DFT results

cristobalite-like germanium diselenide (No. 122) by a photodiode's simulation (drift-diffusion, with HSE06's gap and AMSET on r2SCAN's bands) → photodiode cut-off frequency 15.88 GHz, bandwidth-efficiency product (BEP) 1.43 GHz, J_sat 4019.0 A/cm², quantum efficiency η at λ = 470 nm 9 %
Ta₃MnFe₄Sb₄ (No. 215) by r2SCAN → largest atomic magnetic moment 3.65 Bohr magnetons, J_s 0.00 T, ferromagnetic stabilization energy relative to the lowest competing magnetic order -6 meV per magnetic atom
molybdenum oxytrifluoride (MoOF₃) (No. 44), temperature: 300 by r2SCAN+U+rVV10 → Γ_4ph/Γ_total of heat-carrying phonons at room temperature (r2SCAN+U, BTE) 19.6 %, Λ_50 (r2SCAN+U phonon BTE, 300 K) 8.1 nm
Ca4Tm9H4O8F15 (P21/m) by r2SCAN → heat of formation -3.76 eV per atom
Mg3Te2I2 (Pmn21) by r2SCAN+rVV10 → d_h 3.5 pC/N, minimum principal strain per unit electric field along the polar axis -4.4 pC/N, largest shear piezoelectric strain constant 16.3 pC/N, maximum thickness-shear electromechanical coupling coefficient k² 3.8 %
ZnAl₃ZrN₅ (No. 160), temperature: 300 by HSE06 → HSE06 lattice thermal conductivity κ_lat in the c direction at room temperature from the phonon Boltzmann equation 10.06 W/m·K
TaNbO2 (R-3m) by r2SCAN, intrinsic part, bands filled at 300 K → r2SCAN SHC -97 ħ/e S/cm, r²SCAN intrinsic SHC for a spin current polarized along its flow direction 47 ħ/e S/cm
RhIrTeO6 (P42nm), (110) surface by r2SCAN → surface energy σ 0.88 J/m2
Sr₃Fe₃NbSi₂O₁₄ (No. 150) by r2SCAN+U (remark: the magnetic order is undecided) → net magnetization 0.22 μB per atom
Cs₂PtIr₂Te₆ (No. 162), temperature: 300, bands: hse06, carriers: holes, doping: 19 by r2SCAN's bands fitted to HSE06's (with spin-orbit coupling) → band gap used in the calculation (HSE06 with spin-orbit coupling) 0.78 eV
Y₇ScO₁₂ (No. 15) by r2SCAN → V/N 14.5 A^3/atom
LiAlTi₂O₆ (No. 146) by r2SCAN → V/N 9.5 A^3/atom
Cd₂Si₂AsP₃ (No. 5) by AMSET without the carriers' screening of phonons (r2SCAN's bands fitted to HSE06's, with spin-orbit coupling) → AMSET-calculated mobility at 900 K for a hole concentration of 10¹⁹ cm⁻³ 16 cm² V⁻¹ s⁻¹
MgTiB₄(011) (No. 47) by r2SCAN → E_vac − E_F 3.58 eV
4H-gallium(III) phosphide(101̄6) by r2SCAN → surface energy σ 1.03 J/m2; vs measured: GaP (F-43m): surface energy 1.5 J/m² (single crystal, (110) face, indentation bend fracture)
CaZn₂Ga₂As₄ (No. 164), temperature: 300 by Boltzmann equation in PET-MAD, on a structure that the potential relaxed and DFT didn't → fractional contribution of the wave-like channel to κ_ph at room temperature from the BTE using a machine-learning potential (MLP) 4.90 %, four-phonon scattering fraction for heat-carrying phonons at room temperature (BTE, MLIP) 14.2 %, Λ_50 at room temperature (phonon BTE, MLIP) 14.0 nm, lattice contribution to the a-axis thermal conductivity at room temperature (MLFF + BTE) 4.83 W/m·K, MLIP-based phonon thermal conductivity in the b direction at room temperature from Boltzmann transport theory 4.83 W/m·K, c-axis lattice thermal conductivity at room temperature from the Boltzmann transport equation with a machine-learned potential 0.61 W/m·K